1. a-SiO₂ surface at a coverage of 4.1 Si-CH₃ nm⁻², etch step (*O)2Si(CH3)2 + HF(g) → (*O)SiF(CH3)2 + *OH (HF breaking the Si-O back bond), Si site, starting coordination 2 O (1.64, 1.65 Å) + 2 C (1.84, 1.85 Å), rupture of the 1.65 Å bond, lateral cell area 1.45 nm²: HSE06-D3(BJ)//r2SCAN+rVV10 (remark: one patch of a glass that a learned potential made; one site of one small amorphous model) theoretical electronic band gap of the thin slab prior to the step, with surface states included 6.96 eV, slab valence band maximum (VBM) including surface states, relative to vacuum, before reaction -7.94 eV, E_LUMO − E_vac of the slab before reaction -0.98 eV, theoretical electronic gap of the thin slab model at the TS geometry, counting surface states 6.75 eV
2. hydrogen-terminated silicon (111) with one Si-H bond per top-layer atom, etch step (*Si)SiH2Cl → *SiCl + SiH2(g) (SiH2 leaving), simulation cell of 1.15 nm²: HSE06-D3(BJ)//r2SCAN+rVV10 (remark: its k-points omit Γ, so the gap may be too wide) theoretical electronic band gap of the thin slab prior to the step, with surface states included 1.85 eV, slab valence band maximum (VBM) including surface states, relative to vacuum, before reaction -5.50 eV, E_LUMO − E_vac of the slab before reaction -3.64 eV, theoretical thin-slab E_gap incl. surface states after reaction and desorption of any volatile product 1.85 eV, highest occupied energy level of the slab relative to vacuum after the reaction step and removal of any gaseous product -5.49 eV, slab LUMO energy vs. vacuum after reaction, with any gas-phase product removed -3.64 eV
3. β-Si₃N₄(0001) with OH and NH coverages of 6.0 and 6.0 nm⁻², etch step (*N)2(*NH)Si(OH) + H2O(g) → (*N)2Si(OH)2···*NH2 (H2O adding across the Si-N back bond (to *NH)), simulation cell of 1.50 nm²: HSE06-D3(BJ)//r2SCAN+rVV10 (remark: one edge is a state of the slab's back; the surface is metastable, as it has a lower form) theoretical electronic band gap of the thin slab prior to the step, with surface states included 5.02 eV, slab valence band maximum (VBM) including surface states, relative to vacuum, before reaction -7.26 eV, E_LUMO − E_vac of the slab before reaction -2.24 eV, theoretical electronic gap of the thin slab model at the TS geometry, counting surface states 5.01 eV, theoretical energy gap Eg of the thin slab with its surface states after reaction, before product desorption 5.02 eV